DFT results

## LaPdIn<sub>4</sub> [Cmcm], (110) surface, 13.2-Å-thick slab
GGA-PBEsol results
DOS near E<sub>F</sub> (about ±0.2 eV): 0.432 states/eV per atom